Formula; Symmetry; Method; Result
CsSnH; P21/m, monoclinic; PBEsol; "hole eff. mass (directional harmonic avg.) 1.234 m₀; G_Hill 5.83 GPa; Young's modulus E in the Hill approximation 15.07 GPa; Poisson's ratio (Hill) 0.293; longitudinal sound speed in the polycrystalline material 2.146 km/s"
C12H12S4; P21/c; TASK; hole eff. mass (directional harmonic avg.) 0.886 m₀